lone Pt adatom on stepped Zr(0001) at the B step (triangular microfacet)
functional: transition-state theory on PBEsol
remark: the same calculation in r2SCAN+rVV10 missed its lab check on barriers; only a scale, as the barrier is under 3 kT
rate constant k(250 °C) per path for hops along the step's lower edge: 7.8e+10 s⁻¹
rate constant k(400 °C) per path for hops along the step's lower edge: 1.5e+11 s⁻¹

Ti hopping along the Cu/TiN coincidence interface (Cu(111) ∥ TiN(111), N-terminated), matched at 4:3 surface cells, rotated by 30°, TiN strained by -2.4% and -2.4%
functional: RPBE
remark: the same calculation in r2SCAN missed its lab check; an idealized interface
diffusion barrier of the Ti_CuV_Cu pair along [-101]: 1.89 eV
diffusion barrier of the Ti_CuV_Cu pair along [1-21]: 1.89 eV

SiH₃Cl* on CsCl-structured RuSi(110), Ru/Si-terminated, precovered with 7.2 Cl nm⁻², 0.97 nm² cell
functional: rev-vdW-DF2
remark: this method missed its lab check on clean surfaces; the layer rearranges into a higher form than its reference, and a lower one may exist; an adsorbed state may be short-lived; it may split as it lands
shift in adsorption energy vs. the clean surface (positive if weaker): 0.80 eV

ferroelectric orthorhombic HfO₂, Zr–Ti complex (Zr_Hf–Ti_Hf), charge -1, spin 1/2, about C1 symmetry, nucleus: O with 2 Hf at 2.02 to 2.10 Å and 1 Ti at 2.10 Å, 2.1 Å from the atom with the most spin
functional: r2SCAN on HSE06 geometries
remark: the electron may be partly the host's own; in a test radical the isotropic part was over 25% off the all-electron value
¹⁷O hyperfine coupling (Axx + Ayy + Azz)/3: 1.78 MHz
¹⁷O dipolar hyperfine coupling T (A∥ = a_iso + 2T): -1.45 MHz

β-Si₃N₄(0001) surface without terminating groups, etch step Br2(g) → Br (on 1 N and 1 Si) + Br (on 1 Si) (Br2 breaking its Br-Br bond), 1.50 nm² cell
functional: HSE06-D3(BJ)//r2SCAN+rVV10
remark: not checked against measurements; the surface is metastable, as it has a lower form
ΔE_ads prior to reaction (< 0 when bound): -1.47 eV
E(product) − E(separated reactants): -1.82 eV
ΔE of the same dissociation, separated reactants to lowest-energy product found, bonding not necessarily as in the equation: -2.43 eV

the reaction 5 Ti(CH3)Cl3(g) + 21/2 SiH3CH3(g) → Ti5Si3(s) + 15/2 SiH2Cl2(g) + 1/2 H2(g) + 31/2 CH4(g)
functional: rev-vdW-DF2
remark: this method missed its lab check, putting depositions too far uphill
ΔE_elec of reaction: -6.65 eV
thermodynamic driving force as ΔG of reaction at 200 °C, each gas at 1 bar: -8.97 eV
thermodynamic driving force as ΔG of reaction at 300 °C, each gas at 1 bar: -9.63 eV
thermodynamic driving force as ΔG of reaction at 400 °C, each gas at 1 bar: -10.27 eV

H-covered 3C-SiC(001) 2×1 surface, neutral O atom on C's site, 1.52 nm² cell
functional: r2SCAN+rVV10
remark: includes a rearrangement of the surface
bond length averaged over all bonds from a second-atomic-layer O atom to the host lattice: 1.80 angstrom
mean nearest-neighbour O–host distance in the fourth atomic layer, between dimer rows: 1.88 angstrom
mean O–host bond length at a layer-4 site under a dimer row: 1.86 angstrom
mean bond length ⟨d(O–host)⟩ for O at a site in the 6th atomic layer: 1.88 angstrom
mean length of the O atom's bonds to the host (in the eighth atomic layer): 1.88 Å

amorphous In-Ga-Zn-O (In:Ga:Zn = 3:1:2), Ga atom (bonded to 5 O; 2.49 Å from the defect) at an O vacancy with one H 2.8 Å away (charge -1; as H on metal; the missing O was bonded to 2 In, 1 Ga and 1 Zn; the metals nearest to the vacant site are In at 1.5 Å, In at 2.1 Å, Zn at 2.2 Å, Ga at 2.2 Å and Ga at 3.4 Å)
functional: LAK on r2SCAN geometries
remark: such values missed their lab check; a learned potential made the glass; metals trap two of the electrons, and in HSE06 such forms are almost never as stable as charge +1
gallium-71 quadrupolar coupling C_Q: -23.8 MHz